First-principles data

We ran kinetic Monte Carlo on PET-MAD (a learned potential) on oxygen on Pt(111), after 30 L of O2 at 400 K and found that its atomic oxygen coverage Θ is 0.60 ML.

We ran PET-MAD (a learned potential) on a Σ = 7 (123) iridium grain boundary with one chlorine solute atom on its most confined substitutional site and found that its per-defect segregation energy is -1.51 eV and its volume expansion per unit boundary area is 0.937 angstrom.

When oxygen on the (110) face of tungsten is calculated with r2SCAN (our DFT code), the O adsorption energy at 1/4 ML coverage is -4.42 eV, the incremental adsorption energy of O from 1/4 to 1/2 ML coverage is -4.31 eV, the differential O chemisorption energy (1/2 → 1 ML) is -3.76 eV, the work function shift at 1/4 ML coverage is -0.01 eV and the perpendicular O–substrate stretch at θ = 1/4 ML is 522 1/cm.

When a Σ5(310) grain boundary in Rh with Si in hole 1 is calculated with PET-MAD (a learned potential), the per-defect segregation energy is -1.26 eV, the interfacial energy of the grain boundary is 0.47 J/m^2 and the volume expansion per unit boundary area is 0.724 angstrom.

We ran r2SCAN (CP2K, relaxed) on antimony diffusing via Si⁰–Si³⁺–O at the SiO₂/Si(110) interface strained by -1.2% (model A, entry 43: d(Si–Si) = 2.37 Å, ∠Si–O–Si = 145°) and found that its reaction energy ΔE for the diffusion step is 0.805 eV and its E_m is 0.818 eV.

When oxygen on -0.5%-strained Al_ML/Mg(0001) is calculated with PET-MAD (a learned potential), the O adsorption energy at 1/4 ML coverage is -5.27 eV, the incremental adsorption energy of O from 1/4 to 1/2 ML coverage is -5.66 eV, the differential O chemisorption energy (1/2 → 1 ML) is -6.31 eV and the perpendicular O–substrate stretch at θ = 1/4 ML is 230 1/cm.

We ran r2SCAN (VASP, relaxed) on the O–Si⁴⁺–NH_O hop of Si at Si(001)/SiO₂ (model A, site 19, θ(Si–O–Si) = 144°, 155°) and found that its formation energy E_f relative to the atom in bulk crystalline Si is 2.77 eV and its reaction energy ΔE for the diffusion step is 0.754 eV.

We ran PET-MAD (a learned potential) on B hopping along Si²⁺-O-Sn(for Si³⁺) at a Si(001)/SiO2 interface, model B (across 19: Si-O-Si 148°) at -1.2% strain and found that its formation energy E_f relative to the atom in bulk crystalline Si is 2.05 eV and its reaction energy ΔE for the diffusion step is -0.248 eV.

We ran HSE06 + spin-orbit coupling on Si-site Ga at the junction of amorphous Ti₀.₅₀Si₀.₅₀ with Si (sample no. 6, layer 1, site no. 3, local environment: 4 Ti, 2 Si) and found that its E_seg relative to the bulk is -1.17 eV and its electron SBH shift is 0.0636 eV.

We ran PET-MAD (a learned potential) on a Σ5(310) grain boundary in Cu with S at interstitial site 1 and O at interstitial site 2 and found that its per-defect segregation energy is -1.12 eV, its interfacial energy of the grain boundary is -0.84 J/m^2 and its volume expansion per unit boundary area is 1.30 angstrom.

We ran CCSD(T) at the basis limit on the insertion channel of the Sn(CH₃)₂ + H₃Sn-Cl reaction and found that its E_bind of the complex is 30.92 kJ/mol, its barrier to insertion is -17.24 kJ/mol and its E(products) − E(reactants) is -149.76 kJ/mol.

When wide sample 8 of an amorphous Ti₀.₅₀Si₀.₅₀ contact on Si with B at interstitial site 1 of the film (neighbours: 2 Ti, 4 Si) is calculated with a tunnelling model on r2SCAN (VASP, relaxed), the common logarithm of the specific contact resistance ρ_c in Ω·cm² is -8.96.